DFT results

crystal & system & method & remark & energy relative to the polar Pca21 phase [meV per formula unit] \\
\hline
antipolar o-phase (Pbca) of ZrO$_2$ in which N replaces 3.12% of the host anions and charge-balancing vacancies take up 1.56% of the O sublattice & no applied stress or strain, modeled with a Zr$_{32}$O$_{61}$N$_2$ cell & DFT (LDA) & not checked against measurements & -9.7 \\
Hf$_{0.5}$Zr$_{0.5}$O$_2$ in the orthorhombic Pbcn structure with 12.5% Ti substitution on the cation sublattice & unstressed, disorder represented by a single Hf$_{14}$Zr$_{14}$Ti$_4$O$_{64}$ quasirandom cell & HSE06 on r2SCAN+rVV10 geometries & not checked against measurements & -21.2 \\
antipolar Pbca HfO$_2$ co-doped with 3.12% Al and 3.12% Sc on the cation sublattice and charge-compensated by 1.56% vacancies on the O sublattice & unstressed, disorder represented by a single Hf$_{30}$AlScO$_{63}$ quasirandom cell & HSE06 on r2SCAN+rVV10 geometries & not checked against measurements & -7.6 \\
antipolar orthorhombic (Pbca) ZrO2 with Mg on 6.25% of the cation sites and compensating vacancies on 3.12% of the O sites & stress-free, one quasi-random Zr30Mg2O62 cell & r2SCAN+rVV10 & not checked against measurements & -9.0 \\
t-phase Hf$_{0.5}$Zr$_{0.5}$O$_2$ (space group P42/nmc) with 3.12 cation% Ce & unstressed, disorder represented by a single Zr$_{16}$Hf$_{15}$CeO$_{64}$ quasirandom cell & r2SCAN+rVV10 & this method missed its lab check & 46.4 \\
monoclinic ZrO$_2$ of space group P21/c doped with Al (3.12% of cation sites) and Sc (3.12% of cation sites), compensated by vacancies on 1.56% of O sites & unstressed, disorder represented by a single Zr$_{30}$AlScO$_{63}$ quasirandom cell & DFT-r2SCAN & not checked against measurements & -48.3 \\
monoclinic Hf$_{0.5}$Zr$_{0.5}$O$_2$ of space group P21/c doped with Ga at a 6.25% cation-site fraction and F at a 3.12% anion-site fraction & unstressed, disorder represented by a single Hf$_{15}$Zr$_{15}$Ga$_2$O$_{62}$F$_2$ quasirandom cell & DFT (LDA) & not checked against measurements & -35.0 \\
non-polar orthorhombic (Pbcn) HfO2 with Ga on 12.5% of the cation sites and Ta on 12.5% of the cation sites & stress-free, one quasi-random Hf24Ga4Ta4O64 cell & r2SCAN+rVV10 & not checked against measurements & -0.6 \\
Zr:HfO$_2$ (monoclinic P21/c, 50% cation substitution, adjacent cation planes ⊥ polar-phase a axis filled in sequence) & no applied stress or strain, modeled with a Hf$_{16}$Zr$_{16}$O$_{64}$ cell & r2SCAN+rVV10 & not checked against measurements & -39.0 \\
t-phase ZrO$_2$ (P42/nmc) with 12.5% Er (cation-site basis) and 3.12% compensating O vacancies (O-site basis) & unstressed, disorder represented by a single Zr$_{28}$Er$_4$O$_{62}$ quasirandom cell & DFT (LDA) & the same calculation in r2SCAN+rVV10 missed its lab check; a more distorted form of the stress-free polar phase is lower & -71.2 \\
monoclinic (P21/c) ZrO2 with Sm on 6.25% of the cation sites and compensating vacancies on 1.56% of the O sites & stress-free, one quasi-random Zr30Sm2O63 cell & HSE06 on r2SCAN+rVV10 geometries & not checked against measurements & -51.4 \\
Y/Ta-codoped HfO$_2$ in the antipolar Pbca phase, 3.12 cation% Y and 3.12 cation% Ta & unstressed, disorder represented by a single Hf$_{30}$YTaO$_{64}$ quasirandom cell & r2SCAN+rVV10 & not checked against measurements & -19.9 \\